## BiSb3Se2Te4 [R3m], tin substitutional on antimony (Sn_{Sb}) (site 1 of 3), 16.7% Sn
DFT-LDA results
calculated energy separation between the highest filled and lowest empty states: 0.000 eV

## indium gallium aluminum arsenide (In2Ga3AlAs6) [P3m1], silicon substitutional on gallium (Si_{Ga}) (site 3 of 3), 16.7% Si
GGA-PBEsol results
calculated energy separation between the highest filled and lowest empty states: 0.000 eV

## Sb2SeTe2 [P1], bromine substitutional on tellurium (Br_{Te}) (site 2 of 4), 1 in 12
PBE+D3(BJ) results
calculated energy separation between the highest filled and lowest empty states: 0.000 eV

## In4Al2PSb5 [P3m1], neutral antisite phosphorus on the indium sublattice (P_{In}) (site 3 of 4), 36-atom cell
revTPSS results
calculated energy separation between the highest filled and lowest empty states: 0.000 eV

## Sn3SiGe4 [Cm]
HSE results
calculated energy separation between the highest filled and lowest empty states: 0.083 eV

## SiGe [R3m], manganese substitutional on silicon (Mn_{Si}) (next to 1 Ge and 3 Si), under +2.4% of biaxial strain in the (0001) plane ({111} on the underlying cubic axes), 25% Mn
GGA-PBE results
calculated energy separation between the highest filled and lowest empty states: 0.000 eV

## niobium phosphide (NbP) [I4_1md]
WC results
calculated energy separation between the highest filled and lowest empty states: 0.063 eV

## Ge15Si [P3m1], neutral Ge vacancy (site 10 of 15), 48-atom cell
r²SCAN results
calculated energy separation between the highest filled and lowest empty states: 0.000 eV

## Ge2Si [P3m1]
GFN1-xTB (tight binding) results
calculated energy separation between the highest filled and lowest empty states: 0.015 eV

## cadmium mercury iodide (CdHgI4) [P-4m2], sulfur substitutional on iodine (S_{I}) (next to 2 Cd), 1 in 16
PBE0 results
calculated energy separation between the highest filled and lowest empty states: 1.491 eV
net μ_spin per cell: 1 μB
largest local magnetic moment (spin contribution): 0.496 μB

## chalcopyrite CuGaSe2 [I-42d], Ag substituting for Cu, 1 in 8
GGA-PBE results
calculated energy separation between the highest filled and lowest empty states: 0.020 eV

## Hf3ZrSe6Te2 [Pm]
r²SCAN results
calculated energy separation between the highest filled and lowest empty states: 0.000 eV